Computed values

## polar o-Hf₀.₅Zr₀.₅O₂ with 6.25% of the cations replaced by Gd and 1.56% of the O sites left vacant as compensation, film orientation (111), -3% biaxial strain, Hf₁₅Zr₁₅Gd₂O₆₃ simulation cell, one quasi-random structure
HSE06 on r2SCAN+rVV10 geometries results
remark: not checked against measurements; 4f levels left out
calculated electronic band gap (counting any defect levels): 4.85 eV

## single MoS₂ layer (BcB) between a lower WS₂ layer (AbA) and an upper WS₂ layer (CbC), stacking order: bottom → top, anions: uppercase, in-plane lattices: strained to match
HSE06 on r2SCAN+rVV10 geometries results
remark: not checked against measurements
calculated electronic band gap: 1.53 eV